PET-MAD-S 1.6 (machine-learned potential) gives the radium aluminum indium telluride RaAlInTe$_{4}$ in I222, orthorhombic (uniaxial [100] strain of +1.2%) (remark: without LO-TO splitting) a highest-frequency Γ mode without LO–TO splitting of 301 cm-1.